| Crystal | Space group | Case | Functional | Remark | Result |
|---|---|---|---|---|---|
| ZrSnS<sub>4</sub> | P2/m | free-standing 2D crystal, 2L | HSE06 | - | ionization potential 7.22 eV |
| Cd<sub>2</sub>AsCl | P3m1 | - | WC | doubtful: it includes the strain energy of another functional's geometry | formation energy from the elements -0.32 eV per atom |